Compound  Space group  Functional  Result
monoclinic Rb2K3InI6  C2/m, no. 12  r2SCAN+rVV10  m*_DOS (electrons) 1.5 m_0; 300 K effective density of conduction-band states NC 4.7e+19 cm^-3; gap to the next-higher conduction band 0.35 eV; hole eff. mass 2.9 m_0; DOS effective mass m*_DOS (holes) 4.0 m_0; NV (300 K) 2e+20 cm^-3
monoclinic Rb3La2NpS6  C2/m, no. 12  r2SCAN+rVV10  m*_DOS (electrons) 1.4 m_0; 300 K effective density of conduction-band states NC 4.3e+19 cm^-3; energy separation to the next conduction band of the same spin 0.23 eV; hole eff. mass 29 m_0; DOS effective mass m*_DOS (holes) 13 m_0; NV (300 K) 1.2e+21 cm^-3